Simulation summary

Task: estimate the r²SCAN on HSE06 geometries result for a tungsten substitutional on hafnium in HfO$_2$ (Pca2$_1$) (charge -2, spin 1, about C1 symmetry, nucleus: Hf with 7 O at 2.05 to 2.24 Å, 3.39 Å from the atom with the most spin) (remark: hardly checked against measurements for such a metal; this charge is never the stable one; the electron may be partly the host's own; the isotropic part lacks core polarization).
Answer: Hf-177 isotropic HFCC 13.8 MHz and ¹⁷⁷Hf dipolar HFC A$_{dip}$ (A∥ = A$_{iso}$ + 2A_dip) -0.33 MHz